DFT results

According to r2SCAN, Zn2Ge2AsP3 (C2) has a volumetric mass density of 4.49 g cm⁻³, a formation energy with respect to competing phases of 4 meV per atom and a cohesive energy of the solid of 3.24 eV/atom.